First-principles data

When Cs3F2I (space group P-3m1) is calculated with r²SCAN, the ρ_calc is 4.442 g cm⁻³, the average nearest-neighbor distance ⟨dNN⟩ is 3.188 Å, the a is 4.579 Å, the length of lattice vector c is 11.61 Å and the average nearest-neighbor distance at the 6-coordinate I site is 3.747 Å.
We ran PBEsol on Co2 Gd1 Ge2 (space group I4/mmm, tetragonal) (remark: not the ground state) and found that its ρ_calc is 9.052 g cm⁻³, its average nearest-neighbor distance ⟨dNN⟩ is 2.458 Å, its a is 3.917 Å, its length of lattice vector c is 10.05 Å and its average nearest-neighbor distance at the 16-coordinate Gd site is 3.121 Å. As measured, it has a = 3.996, c = 10.096 Å (CeAl2Ga2 type).
When Na2PoI6 (space group I4/m) is calculated with PBEsol, the ρ_calc is 4.707 g cm⁻³, the average nearest-neighbor distance ⟨dNN⟩ is 3.088 Å, the a is 7.938 Å, the length of lattice vector c is 11.38 Å and the average nearest-neighbor distance at the 8-coordinate Na site is 3.714 Å.
We ran r2SCAN+D3(BJ) on Nb2SnSSe5 (space group P3m1) and found that its ρ_calc is 5.889 g cm⁻³, its average nearest-neighbor distance ⟨dNN⟩ is 2.605 Å, its a is 3.592 Å, its length of lattice vector c is 18.45 Å and its average nearest-neighbor distance at the 6-coordinate Nb site is 2.594 Å.
When As1 S1 Sb1 Se2 (space group C2/m, monoclinic) is calculated with r2SCAN+D3(BJ), the ρ_calc is 5.286 g cm⁻³, the average nearest-neighbor distance ⟨dNN⟩ is 2.625 Å, the a is 18.93 Å, the unit-cell parameter b is 3.846 Å, the length of lattice vector c is 6.721 Å and the β (conventional cell) is 96.62 °.
When As3 B2 Ga2 Sb1 (space group R3m, rhombohedral) is calculated with PBEsol, the ρ_calc is 5.522 g cm⁻³, the average nearest-neighbor distance ⟨dNN⟩ is 2.208 Å, the a is 3.763 Å, the length of lattice vector c is 37.35 Å and the d_avg (As site to first-shell neighbours) is 2.272 Å.
We ran r²SCAN on O1 S2 W1 (space group P6/mmm, hexagonal) and found that its ρ_calc is 4.831 g cm⁻³, its average nearest-neighbor distance ⟨dNN⟩ is 2.120 Å, its a is 9.131 Å, its length of lattice vector c is 3.770 Å, its average bond length from O to its 2 closest atoms is 1.885 Å and its average bond length from S to its 2 closest atoms is 2.356 Å.
We ran r²SCAN on IrPtAl2 (space group P4/mmm) and found that its ρ_calc is 13.17 g cm⁻³, its average nearest-neighbor distance ⟨dNN⟩ is 2.645 Å, its a is 4.027 Å, its length of lattice vector c is 3.429 Å and its average nearest-neighbor distance at the 8-coordinate Ir site is 2.645 Å.
We ran r²SCAN on As1 Cu1 Y1 (space group P-6m2, hexagonal) and found that its ρ_calc is 6.644 g cm⁻³, its average nearest-neighbor distance ⟨dNN⟩ is 2.585 Å, its a is 4.051 Å, its length of lattice vector c is 3.999 Å and its average nearest-neighbor distance at the 3-coordinate Cu site is 2.339 Å.
We ran r²SCAN on B1 Na1 Pd3 (space group P6/mmm, hexagonal) and found that its ρ_calc is 7.951 g cm⁻³, its average nearest-neighbor distance ⟨dNN⟩ is 2.256 Å, its a is 5.560 Å, its length of lattice vector c is 5.509 Å and its average nearest-neighbor distance at the 2-coordinate Pd site is 2.132 Å.
We ran HSE06 on Sn2TiO4 (space group P-3m1) and found that its ρ_calc is 4.884 g cm⁻³, its average nearest-neighbor distance ⟨dNN⟩ is 2.015 Å, its a is 6.889 Å, its length of lattice vector c is 5.778 Å and its average nearest-neighbor distance at the 6-coordinate Sn site is 2.522 Å.
We ran r²SCAN on Co1 Fe1 Ni4 Ta2 (space group Cmmm, orthorhombic) and found that its ρ_calc is 12.12 g cm⁻³, its average nearest-neighbor distance ⟨dNN⟩ is 2.534 Å, its a is 5.081 Å, its unit-cell parameter b is 7.540 Å, its length of lattice vector c is 5.088 Å and its average bond length from Co to its 12 closest atoms is 2.581 Å.